3C-SiC [F-43m], (110) surface, 4.6 Å film, hydrogen-capped
functional: LDA
remark: doubtful: it includes the strain energy of another functional's geometry
surface energy referenced to the bulk and molecular H2: -0.405 J/m²

diamond-cubic germanium (001) [Fd-3m], 14.4 Å thick hydrogen-passivated film
functional: PBEsol
surface energy referenced to the bulk and molecular H2: 0.609 J/m²